First-principles data

Formula & Space group & System & Theory & Mean atomic volume [Å³/atom] \\
\hline
TiPS$_3$ & R$\bar{3}$ & +2% biaxial strain parallel to (0001) & PBE+D3(BJ) & 18.5 \\